Simulation summary

1. SnGaNb6 [Pm-3]: revPBE (remark: doubtful: it includes the strain energy of another functional's geometry) formation energy -0.13 eV/atom
2. Ru2Ni [P4/nmm]: optB86b-vdW formation energy 0.11 eV/atom